| compound | space group | theory | result |
|---|---|---|---|
| C16H16Cl2N4O6 | P-1 | r2SCAN+rVV10 | effective electron mass at 2° to the a* axis 1.9 mₑ; electron effective mass along a direction 13° from the reciprocal axis c* 9.3 mₑ; m_e* at 11° from b 23 mₑ |
| CsPrP4O12 | P21 | r2SCAN meta-GGA | electron mass 16° off the [101] direction 0.57 mₑ; electron mass 4° off the [10−1] direction 0.58 mₑ; m_e* along b 0.59 mₑ |
| C8H12N6NiO6 | P2_1/c | r2SCAN+rVV10 | electron mass 3° off the [10−1] direction 33 mₑ |
| chalcopyrite zinc tin arsenide | - | r2SCAN+rVV10 | ab-plane effective electron mass 0.034 mₑ; effective electron mass in the c direction 0.036 mₑ |
| TlAg2GaS4 | I-4 | r2SCAN meta-GGA | ab-plane effective electron mass 0.13 mₑ; effective electron mass in the c direction 0.12 mₑ |
| RbNa(SH)2 | I4/m | r2SCAN meta-GGA | ab-plane effective electron mass 0.39 mₑ; effective electron mass in the c direction 0.37 mₑ |
| Ni2Fe3Cr(PO4)6 | R3 | r2SCAN+U | ab-plane effective electron mass 30 mₑ; effective electron mass in the c direction 12 mₑ |
| NaLi2CrF6 | R3 | r2SCAN+U | ab-plane effective electron mass 22 mₑ; effective electron mass in the c direction 19 mₑ |
| K3TlCe2S6 | C2/m | r2SCAN+rVV10 | m_e* along b 14 mₑ |
| CaInGaF6 | P312 | r2SCAN meta-GGA | ab-plane effective electron mass 0.73 mₑ; effective electron mass in the c direction 0.56 mₑ |
| KTa5O13 | Pbcm | r2SCAN meta-GGA | effective electron mass in the c direction 1.9 mₑ; m_e* along b 3.3 mₑ; m_e* along a 13 mₑ |
| C29H29NO8S2 | P1 | r2SCAN+rVV10 | electron mass 25° off the [1−1−1] direction 17 mₑ |
| Y2MnPdO6 | P2_1/c | r2SCAN+U | electron effective mass along a direction 2° from the reciprocal axis c* 2.7 mₑ; electron mass transverse to that direction 0.89 mₑ |
| KCu2(SO4)2(OH)·H2O | Cm | r2SCAN meta-GGA | m_e* along b 15 mₑ |
| CaCrF4 | I4/mcm | r2SCAN+U | ab-plane effective electron mass 7.6 mₑ; effective electron mass in the c direction 2.4 mₑ |
| C16H15NO8 | P-1 | r2SCAN+rVV10 | effective electron mass at 7° to the a* axis 1.3 mₑ; m_e* along b 4.6 mₑ |
| CaAg2CuF6 | P2_1/c | r2SCAN meta-GGA | m_e* along b 8.1 mₑ; m_e* along a 9.9 mₑ |
| Ca4GeSe5 | I4 | r2SCAN+rVV10 | ab-plane effective electron mass 0.47 mₑ; effective electron mass in the c direction 0.40 mₑ |
| K2Cm2Ti3O10 | I4/mmm | r2SCAN meta-GGA | ab-plane effective electron mass 0.45 mₑ |
| Fr2NaTiF6 | C2/m | r2SCAN+U | m_e* along b 36 mₑ |
| HgHfSe2 | R3m | r2SCAN+rVV10 | ab-plane effective electron mass 0.28 mₑ; effective electron mass in the c direction 1.1 mₑ |
| C23H15NO | P-1 | r2SCAN+rVV10 | electron mass 14° off the [110] direction 1.4 mₑ; electron mass 24° off the [1−1−1] direction 4.7 mₑ; m_e* (21° from [001]) 16 mₑ |
| RbSrAs | P4/nmm | r2SCAN+rVV10 | ab-plane effective electron mass 0.23 mₑ; effective electron mass in the c direction 0.34 mₑ |
| TlCdIBr2 | P2_1/m | r2SCAN+rVV10 | electron effective mass along a direction 16° from the reciprocal axis c* 0.35 mₑ; m_e* along b 0.69 mₑ; effective mass m_n* for electrons 16° away from the a axis 0.78 mₑ |
| Cs3LiV2Cl9 | C2/m | r2SCAN+U+rVV10 | electron mass 19° off the [101] direction 5.3 mₑ |
| Na2CaThSe4 | P2/m | r2SCAN+rVV10 | m_e* along b 0.58 mₑ; electron effective mass along [101] 0.59 mₑ; electron effective mass along [10−1] 3.6 mₑ |
| C30H22Br8Cd2N4O12 | P-1 | r2SCAN+rVV10 | electron mass 15° off the [10−1] direction 2.0 mₑ; electron mass 12° off the [1−11] direction 2.8 mₑ; m_e* at 7° from b 7.3 mₑ |
| La3AgO6 | P2/m | r2SCAN meta-GGA | m_e* along b 0.82 mₑ; effective mass m_n* for electrons 6° away from the a axis 2.1 mₑ; electron effective mass along a direction 6° from the reciprocal axis c* 16 mₑ |
| Mg4Mo2O9 | C2/c | r2SCAN+U | effective mass m_n* for electrons 13° away from the a axis 10 mₑ; m_e* along b 14 mₑ; electron effective mass along a direction 13° from the reciprocal axis c* 23 mₑ |
| Tl2F3 | C2/m | r2SCAN meta-GGA | m_e* (22° from [001]) 0.48 mₑ; m_e* along b 0.73 mₑ; electron mass 11° off the [101] direction 2.1 mₑ |
| C12H25Cl3CuN4 | R3 | r2SCAN+rVV10 | ab-plane effective electron mass 48 mₑ; effective electron mass in the c direction 6.2 mₑ |
| Na2Pd3O7 | P-1 | r2SCAN meta-GGA | electron mass 21° off the [10−1] direction 2.1 mₑ; electron effective mass along a direction 15° from the reciprocal axis c* 2.8 mₑ; m_e* at 6° from b 4.4 mₑ |